Simulation summary

Q: What does r2SCAN+rVV10 give for RbCr₃As₃ in P2₁/m?
A: The mass density is 4.81 g cm⁻³, the energy above the convex hull of competing phases is 135 meV per atom, the crystal binding energy relative to isolated atoms is 3.33 eV/atom and the electronic density of states at the Fermi level N(EF) is 0.31 per eV per atom.

Q: What does r2SCAN+U+rVV10 give for MnBr (manganese monobromide) in C2/m?
A: The mass density is 4.38 g cm⁻³ and the energy above the convex hull of competing phases is 293 meV per atom.

Task: estimate the DFT (r2SCAN) result for LiBe2AlO4 in I-4.
Answer: mass density 2.95 g cm⁻³, energy above the convex hull of competing phases 74 meV per atom and crystal binding energy relative to isolated atoms 5.90 eV/atom

Q: What does r2SCAN+U give for CrVBr6 in Fdd2?
A: The mass density is 4.28 g cm⁻³ and the energy above the convex hull of competing phases is 7 meV per atom.

Q: What does DFT (r2SCAN) give for Ba2CoTaO6 in I4/mmm?
A: The mass density is 7.60 g cm⁻³ and the crystal binding energy relative to isolated atoms is 6.15 eV/atom.

Q: What does DFT (PBE) give for W₂Ni₃Os₃ in P6̄m2?
A: The mass density is 17.08 g cm⁻³, the energy above the convex hull of competing phases is 43 meV per atom, the crystal binding energy relative to isolated atoms is 7.08 eV/atom and the electronic density of states at the Fermi level N(EF) is 0.65 per eV per atom.

Q: What does r2SCAN+rVV10 give for Rb₃AgO₂ in Ibam?
A: The mass density is 4.73 g cm⁻³ and the crystal binding energy relative to isolated atoms is 2.90 eV/atom.

Task: estimate the DFT (PBE) result for CuNbW₂S₆ in C2.
Answer: mass density 5.89 g cm⁻³, energy above the convex hull of competing phases 41 meV per atom and crystal binding energy relative to isolated atoms 5.36 eV/atom

Q: What does r2SCAN+rVV10 give for FrAgAt₂ in I4/mcm?
A: The mass density is 7.30 g cm⁻³ and the energy above the convex hull of competing phases is 21 meV per atom.

Q: What does DFT (r2SCAN) give for CuNi₃O₄ in C2/m?
A: The mass density is 6.84 g cm⁻³ and the crystal binding energy relative to isolated atoms is 4.70 eV/atom.

In the lab, ErI3 (R-3) shows a density of 5.5 g/cm³ (hexagonal, approximate).
Task: estimate the r2SCAN+rVV10 result for BiI3-type erbium iodide.
Answer: mass density 5.48 g cm⁻³ and energy above the convex hull of competing phases -233 meV per atom

Q: What does DFT (r2SCAN) give for PaGeTe in I4/mmm?
A: The mass density is 9.46 g cm⁻³, the energy above the convex hull of competing phases is -74 meV per atom, the crystal binding energy relative to isolated atoms is 5.02 eV/atom and the electronic density of states at the Fermi level N(EF) is 0.60 per eV per atom.

Task: estimate the r2SCAN+rVV10 result for Sr2Sb2C6Se5 in R-3m.
Answer: mass density 4.55 g cm⁻³, crystal binding energy relative to isolated atoms 5.30 eV/atom and electronic density of states at the Fermi level N(EF) 0.019 per eV per atom

Q: What does r2SCAN+rVV10 give for CrVTe₂I in Pnma?
A: The mass density is 6.09 g cm⁻³ and the crystal binding energy relative to isolated atoms is 3.61 eV/atom.

Q: What does DFT (r2SCAN) give for BaLuScO₄ in C2/m?
A: The mass density is 7.00 g cm⁻³ and the crystal binding energy relative to isolated atoms is 6.70 eV/atom.

Task: estimate the DFT (r2SCAN) result for LaCo₂ in R3m.
Answer: mass density 8.48 g cm⁻³, crystal binding energy relative to isolated atoms 4.39 eV/atom and electronic density of states at the Fermi level N(EF) 0.57 per eV per atom